Task: estimate the HSE06 on r2SCAN+rVV10 geometries result for a vacuum-separated Hf₀.₅Zr₀.₅O₂ (110) slab containing 8 cation planes and constructed from the non-centrosymmetric orthorhombic structure (space group Pca2_1) (polar axis c, Hf and Zr in alternate planes, with 1 × (O replaced by 2 F) on each face per 37 Å² cell) (remark: not checked against measurements; the k-mesh can miss a band edge).
Answer: electron affinity measured from the bulk EC to the mean of the two surface vacuum levels 3.40 eV

Task: estimate the HSE result for an O vacancy near the interface of orthorhombic Hf₀.₅Zr₀.₅O₂(100) on amorphous SiO₂ (0.3 Å into the orthorhombic Hf0.5Zr0.5O2 from interface 1, at a site bonded to 1 Hf + 1 Si + 1 Zr) (remark: one site in one model).
Answer: M_tot (spin) for charge state +1 1 μ_B, shortest Hf-Zr internuclear distance across the vacancy with the defect in charge state +1 3.49 Å and largest Hirshfeld-projected spin on any one atom, an Zr atom, charge state +1 0.41 μ_B